First-principles data

Formula  Symmetry  Case  Method  Frequency of the lowest Γ-point optical mode (negative values denote imaginary frequencies) [1/cm]
B1 Mg3 N3  No. 123  ε$_{biax}$ = -1.5% in the (001) plane  PET-OMat-S (machine-learned potential)  148.4